DFT results

rev-vdW-DF2 predicts that an ordered monolayer of the thiol C8H18S (R-SH → RS* + H*, R = octyl, H* on a surface anion) on Al2O3(1-102) (α phase, clean surface) (remark: this kind of calculation missed its lab check) has a packing density with the lowest energy per molecule (out of 2.74 and 4.11) of 4.11 molecules/nm².